crystal  space group  functional  remark  energy of mixing from BaO and BaTe in the Fm-3m structure [meV/atom]
Ba4TeO3  Pm-3m  DFT (r2SCAN)  doubtful: the cell and its end members may not have kept one structure  556.4